vdW-DF3-opt1 gives AuCu2Li [I-4m2] (+2.4% biaxial strain in the (110) plane, other dimensions held) a density of states N(E) averaged over approximately EF ± 0.2 eV of 0.268 states/eV per atom, an average electron speed at the Fermi level of 9.731 10⁵ m/s, a strain energy of 9.449 meV/atom and a ⟨σ∥⟩ (tension positive) of 5.546 GPa.